First-principles data

r2SCAN+rVV10 predicts that the reaction GaMe3 → GaMe2* + Me* (dissociative adsorption) on pristine wurtzite ZnO(10-10) (1.34 nm² surface cell) has a Ga-O bond length of the newly formed bond in the product of 2.03 angstrom and a C-Zn bond length of the newly formed bond in the product of 1.97 angstrom.